- Fe2CoPt5Ni4 (space group P1): MACE-MPA-0 (machine-learned potential) ΔE_mix vs. P-1 FePt3Ni2 and P-1 FeCo3Ni2 -6.996 meV atom⁻¹